{"compound": "Co7Pd2Ni", "space_group": "P3m1, no. 156", "method": "HSE06", "remark": "doubtful: it includes the strain energy of another functional's geometry", "formation enthalpy [eV atom⁻¹]": -0.1}
{"compound": "Zr3TaC2N2", "space_group": "R-3m, no. 166", "method": "r2SCAN", "formation enthalpy [eV atom⁻¹]": -1.5}
{"compound": "CdZnGeO4", "space_group": "Cm", "method": "AM05", "remark": "doubtful: it includes the strain energy of another functional's geometry", "formation enthalpy [eV atom⁻¹]": -1.4}
{"compound": "Zr4AgZn", "space_group": "P4/mmm, no. 123", "method": "MACE-MPA-0 (machine-learned potential)", "formation enthalpy [eV atom⁻¹]": -0.2}
{"compound": "Sc2W2C3", "space_group": "C2/m", "method": "r2SCAN", "formation enthalpy [eV atom⁻¹]": -0.6}
{"compound": "Lu2SbPO8", "space_group": "P-42m, no. 111", "method": "WC", "formation enthalpy [eV atom⁻¹]": -2.6}
{"compound": "NbNi2Zn3", "space_group": "P4/mmm, no. 123", "method": "HSE06", "remark": "doubtful: it includes the strain energy of another functional's geometry", "formation enthalpy [eV atom⁻¹]": -0.2}
{"compound": "Ir3Rh3Pt2Al8", "space_group": "Fmm2", "method": "AM05", "remark": "doubtful: it includes the strain energy of another functional's geometry", "formation enthalpy [eV atom⁻¹]": -1.0}
{"compound": "In3Al2P2N2As", "space_group": "Pm, no. 6", "method": "BEEF-vdW", "remark": "doubtful: it includes the strain energy of another functional's geometry", "formation enthalpy [eV atom⁻¹]": -0.2}
{"compound": "Ca3Mg2Ga", "space_group": "Cmmm, no. 65", "method": "PBEsol", "formation enthalpy [eV atom⁻¹]": -0.2}
{"compound": "Sr4Pd6Zn2Al7Ga", "space_group": "I-42m, no. 121", "method": "r2SCAN+SOC", "remark": "doubtful: it includes the strain energy of another functional's geometry", "formation enthalpy [eV atom⁻¹]": -0.6}
{"compound": "Sc4Pt2Ag", "space_group": "R-3m, no. 166", "method": "BEEF-vdW", "remark": "doubtful: it includes the strain energy of another functional's geometry", "formation enthalpy [eV atom⁻¹]": -0.7}